{"formula": "Cu4Pd2AuSn", "sg": "Amm2", "xc": "BLYP", "remark": "doubtful: it includes the strain energy of another functional's geometry", "energy of mixing from Cu6AuSn and Pd6AuSn in the P-6m2 structure [meV/atom]": -73.44}